Computed values

Calculations on MgMn$_2$(PO$_4$)$_2$ (Amm2) with r2SCAN+U yield a mean atoms-in-molecules (AIM) basin volume for Mg of 5.3 Å³, a mean atoms-in-molecules (AIM) basin volume for Mn of 9.9 Å³, a mean atoms-in-molecules (AIM) basin volume for P of 2.8 Å³ and a mean atoms-in-molecules (AIM) basin volume for O of 14.7 Å³.
Calculations on K$_2$TlAsF$_6$ (P1) with r2SCAN yield a mean atoms-in-molecules (AIM) basin volume for K of 20.7 Å³, a mean atoms-in-molecules (AIM) basin volume for Tl of 32.5 Å³, a mean atoms-in-molecules (AIM) basin volume for As of 15.1 Å³ and a mean atoms-in-molecules (AIM) basin volume for F of 16.6 Å³.
With r2SCAN, we obtain for AgMn$_2$InS$_4$ (I$\bar{4}$2m) a mean atoms-in-molecules (AIM) basin volume for Ag of 22.1 Å³, a mean atoms-in-molecules (AIM) basin volume for Mn of 14.1 Å³, a mean atoms-in-molecules (AIM) basin volume for In of 18.6 Å³ and a mean atoms-in-molecules (AIM) basin volume for S of 28.5 Å³.
Calculations on SrLaPd (Cmcm) with r2SCAN+rVV10 yield a mean atoms-in-molecules (AIM) basin volume for Sr of 35.5 Å³, a mean atoms-in-molecules (AIM) basin volume for La of 37.9 Å³ and a mean atoms-in-molecules (AIM) basin volume for Pd of 30.1 Å³.
With r2SCAN+rVV10, we obtain for C$_{15}$H$_{11}$CrNO$_3$ (P$\bar{1}$) a mean atoms-in-molecules (AIM) basin volume for N of 15.5 Å³, a mean atoms-in-molecules (AIM) basin volume for H of 6.2 Å³, a mean atoms-in-molecules (AIM) basin volume for Cr of 9.0 Å³, a mean atoms-in-molecules (AIM) basin volume for C of 10.2 Å³ and a mean atoms-in-molecules (AIM) basin volume for O of 19.6 Å³.
Calculations on MgHf$_2$Au$_2$ (P4/mbm) with r2SCAN yield a mean atoms-in-molecules (AIM) basin volume for Mg of 7.3 Å³, a mean atoms-in-molecules (AIM) basin volume for Hf of 16.2 Å³ and a mean atoms-in-molecules (AIM) basin volume for Au of 30.3 Å³.
With r2SCAN, we obtain for LaPdAlSi$_2$ (I$\bar{4}$m2) a mean atoms-in-molecules (AIM) basin volume for La of 21.0 Å³, a mean atoms-in-molecules (AIM) basin volume for Pd of 20.4 Å³, a mean atoms-in-molecules (AIM) basin volume for Al of 7.7 Å³ and a mean atoms-in-molecules (AIM) basin volume for Si of 21.3 Å³.
Calculations on SmNiSi$_2$ (Cmcm) with r2SCAN yield a mean atoms-in-molecules (AIM) basin volume for Sm of 17.5 Å³, a mean atoms-in-molecules (AIM) basin volume for Ni of 14.7 Å³ and a mean atoms-in-molecules (AIM) basin volume for Si of 17.3 Å³.